Ba8AuAg3 (R-3m), neutral Au antisite on the Ag site, supercell size: 24 atoms by r²SCAN+D4+SOC -> average DOS within approximately ±0.4 eV of the Fermi level 1.011 states/eV per atom